First-principles data

Pb2OIBr [Cmme] by r2SCAN+rVV10 → ΔH_f -1.04 eV atom⁻¹
Na₂PdO₂ [Immm] by r2SCAN+rVV10 → ΔH_f -1.21 eV atom⁻¹
LiTi₃O₂N₂ [C2/m] by DFT-r2SCAN → ΔH_f -2.40 eV atom⁻¹
Fe₃Ge₂Sb [P6/mmm] by DFT-PBE → ΔH_f -0.08 eV atom⁻¹